Calculated properties

| Formula | System | Theory | Remark | Result |
|---|---|---|---|---|
| wurtzite-structure AlN containing 8.33 at.% calcium and 8.33 at.% titanium relative to total cations | uniform switching path through layered-hexagonal, (0001) film, ε_biax = -1%, one quasirandom Al40Ca4Ti4N48 cell | HSE06 on r2SCAN+rVV10 geometries | - | calculated energy band gap (at the transition state) 2.19 eV |
| one-layer AlInSeTe2 sheet isostructural with α-In2Se3, atomic layers Te-Al-Se-In-Te counted from the bottom | reversed state with the fourfold cation uppermost, in-plane lattice held at the polar value, polar state having the fourfold cation beneath | HSE06 on r2SCAN+rVV10 geometries | not checked against measurements | calculated energy band gap 1.92 eV |
| HfO2:(Y,Nb) in the polar Pca2₁ phase, on 6.25% and 6.25% of cation sites respectively | film orientation (001), biaxial strain -2%, one Hf28Y2Nb2O64 SQS, switching path: uniform, via Pbcm, oxygen through the cation planes | HSE06 on r2SCAN+rVV10 geometries | - | calculated energy band gap (at the transition state) 4.73 eV |
| zinc blende Al0.75Sc0.25N with Ti on 8.33% of the cation sites and C on 8.33% of the anion sites | stress-free, one quasi-random Al32Sc12Ti4C4N44 cell | r²SCAN | the same calculation in HSE06 missed its lab check | calculated energy band gap (counting any defect levels) 2.42 eV |
| Sr/Hf co-doped zinc-blende GaN (8.33% Sr and 8.33% Hf, as fractions of cation sites) | fully relaxed, single Ga40Sr4Hf4N48 SQS | GGA-PBEsol | the same calculation in HSE06 missed its lab check | calculated energy band gap (counting any defect levels) 1.19 eV |
| KTaO3 (perovskite) | stress-free, space group Pm-3m | HSE06 on r2SCAN+rVV10 geometries | not checked against measurements | calculated energy band gap 3.58 eV |
| tetragonal polymorph of Hf0.5Zr0.5O2 (P42/nmc) with 12.5% of its cation sites taken by Y and 6.25% by Mo | fully relaxed, single Hf13Zr13Y4Mo2O64 SQS | r2SCAN+rVV10 | not checked against measurements; the tetragonal cell is distorted, and is tetragonal only on average | calculated energy band gap (counting any defect levels) 2.60 eV |
| antipolar orthorhombic (Pbca) Hf0.5Zr0.5O2 with Ge on 3.12% of the cation sites and Ce on 3.12% of the cation sites | stress-free, one quasi-random Hf15Zr15GeCeO64 cell | HSE06 on r2SCAN+rVV10 geometries | not checked against measurements | calculated energy band gap (counting any defect levels) 4.08 eV |
| antipolar orthorhombic (Pbca) ZrO2 with Ga on 6.25% of the cation sites and compensating vacancies on 1.56% of the O sites | clamped to the polar phase's (111) plane at +3% biaxial strain, in its own lowest orientation, one quasi-random Zr30Ga2O63 cell | HSE06 on r2SCAN+rVV10 geometries | not checked against measurements | calculated energy band gap (counting any defect levels) 5.21 eV |
| polar orthorhombic (space group No. 29) Hf0.5Zr0.5O2 co-substituted with Al (6.25% of cation sites) and Ti (3.12% of cation sites) plus compensating O-site vacancies (1.56% of O sites) | zero stress, single Zr15Hf14Al2TiO63 SQS, homogeneous polarization switching via the tetragonal phase | HSE06 on r2SCAN+rVV10 geometries | the tetragonal structure is distorted | calculated energy band gap (at the transition state) 4.79 eV |
| bilayer of MoSiGeN4 (N-Ge-N-Mo-N-Si-N from the bottom) on MoSi2N4 in AbBcBbA BaAcAaB stacking | atomic planes listed from the bottom, A/B/C for anions, layers strained to share one in-plane unit cell | rev-vdW-DF2 with spin-orbit coupling | not checked against measurements | calculated energy band gap 0.91 eV |
| bilayer of α-In2Se3-type Al2Se3 (fourfold side up) on α-In2Se3-type Al2Se3 (fourfold side down) in AbBcA CaBbC stacking | bottom-up stacking notation, uppercase anions | HSE06 on r2SCAN+rVV10 geometries | not checked against measurements | calculated energy band gap 2.30 eV |